First-principles data

[LDA] WMoS₂Se₂ (Cm), freestanding sheet, 1 layer: CBM depth below vacuum = 4.01 eV
[PBE] Ge₅STe₄ (010) (Cm), 4.2 Å film: CBM depth below vacuum = 3.98 eV
[PBE] BaSrF₄ (100) (P4/nmm), 8.4 Å film: CBM depth below vacuum = 0.84 eV
[PW91] CdHgS₂ (112̄0) (P3m1), 4.2 Å film: CBM depth below vacuum = 4.00 eV
[PBE] Pb₂SeS (110) (P4/mmm), 6.1 Å film: CBM depth below vacuum = 3.01 eV
[PBEsol] zincblende magnesium oxide (110), 4.9 Å film: CBM depth below vacuum = 2.78 eV; vs measured: MgO (rocksalt, Fm-3m): electron affinity 0.85 eV (300 K)
[PBEsol] GST (100) (P1̄), 10.2 Å film: CBM depth below vacuum = 4.34 eV
[HSE06] marcasite-type osmium diphosphide (010), 8.8 Å film: CBM depth below vacuum = 4.99 eV
[vdW-DF-C09] zinc-blende AlAs (F-43m), (110) surface, 12.2 Å film: CBM depth below vacuum = 4.24 eV; vs measured: AlAs (F-43m): electron affinity 3.5 eV (approximate value)
[r2SCAN] Li₂PbGeS₄ (100) (I4̄2m), 9.7 Å film: CBM depth below vacuum = 4.21 eV
[PBE] In₄AlP₂As₃ (112̄0) (R3m), 6.4 Å film: CBM depth below vacuum = 4.51 eV
[optB88-vdW] Bi₂Sb₂S₃Te₃, neutral vacancy on the Te sublattice (VTe) (site 1 of 3) in a sheet, 20-atom cell (remark: doubtful): CBM depth below vacuum = 5.57 eV